{"formula": "trigonal PbSbAsO6", "sg": "P312", "case": "(11-20) facet, t_film = 10.3 Å", "xc": "GGA-PBEsol", "E_surf [J/m2]": 0.9}
{"formula": "AgNaBr2", "sg": "R-3m", "case": "Se substituting for Br, 1 in 14", "xc": "SevenNet-l3i5+D3(BJ) (machine-learned potential)", "substitution energy E_sub [eV]": 1.8}
{"formula": "tetragonal LiOH", "sg": "P4/nmm", "case": "ultrathin sheet, 2 layers thick", "xc": "r2SCAN+D4", "IP [eV]": 5.3}
{"formula": "tetragonal Sr2ZrTiO6", "sg": "I4/m", "case": "(1 0 0) facet, t_film = 5.6 Å", "xc": "LDA+U", "IP [eV]": 5.3}